DFT (PBEsol) run on Sr2NbTiO6 (P4/mmm), neutral O vacancy (next to 2 Ti), 30-atom cell, from the pure elements finished: E_f = 6.07 eV
MACE-MPA-0 (machine-learned potential) run on monoclinic HfSnSi₂O₈ (Cm) finished: average volume per atom = 11.4 A^3/atom
r2SCAN meta-GGA run on ilmenite-type ZnSnO3 (R-3) (remark: doubtful: it includes the strain energy of another functional's geometry) finished: enthalpy of formation = -1.71 eV per atom
PET-OMat-S (machine-learned potential) run on hcp Cu, neutral interstitial N atom (Nᵢ), 36-atom cell, from the pure elements finished: E_f = 1.62 eV
PW91 run on WC-type VN (P-6m2), C substituting for N, 25% C (remark: doubtful) finished: density of states within about 0.4 eV of the Fermi energy = 0.482 states/eV per atom
PW91 run on tetragonal TiRuNiGa(110) surface (P4mm), 6.5 Å film finished: density of states within about 0.2 eV of the Fermi energy = 0.491 states/eV per atom
SevenNet-0 (machine-learned potential) run on orthorhombic CoNi₂Si₆(100) surface (Immm), 5.7 Å film finished: specific surface energy = 0.96 J/m²
r²SCAN+rVV10 run on trigonal VPtS₄ (P-3m1) finished: a-axis lattice constant = 3.435 Å, c = 10.84 Å
DFT (PBEsol) run on trigonal CuZnO₂(11-20) surface (P3m1), 8.0 Å film finished: specific surface energy = 0.90 J/m²
DFT (PBEsol) run on tetragonal RuCo₃Al₄(110) surface (P4/mmm), 6.1 Å film finished: density of states within about 0.2 eV of the Fermi energy = 1.025 states/eV per atom
PBEsol0 run on GeSi2N4 (Cc), neutral N interstitial, 28-atom cell (remark: doubtful) finished: calculated maximum bandgap in the neighbourhood of the Fermi energy = 2.888 eV
DFT (PBEsol) run on orthorhombic Ti₂HfCN₂(010) surface (Imm2), 4.3 Å film finished: specific surface energy = 1.78 J/m²
optB88-vdW run on Ti2AlC MAX phase (P63/mmc), (11-20) surface, 4.6 Å film (remark: doubtful: it includes the strain energy of another functional's geometry) finished: specific surface energy = 2.68 J/m²
PBE+D3(BJ) run on trigonal HfSSe (P3m1), two-dimensional crystal, 4 layers (remark: doubtful) finished: CBM depth below vacuum = 5.08 eV
DFT (PBEsol) run on ZnGaAl (R-3m), (0001) surface, 20.6 Å film finished: specific surface energy = 0.70 J/m²
WC run on CoP, (100) film, about 8 Å thick, with B for the outermost P finished: E_vac − E_F = 4.93 eV